Computed values

crystal & space group & functional & formation energy [eV per atom] \\
\hline
Mo3Zn3N & Fd-3m & PBEsol & -0.26 \\
GdHI2 & P63/mmc, hexagonal & r²SCAN+rVV10 & -1.39 \\